Computed values

Formula  Space group  Method  Result
BaCuSbSe₃  Cmcm  r2SCAN meta-GGA  electron effective mass m* 0.30 m_0
Sr2H2IBr  P4mm  r2SCAN meta-GGA  high-frequency dielectric constant 3.86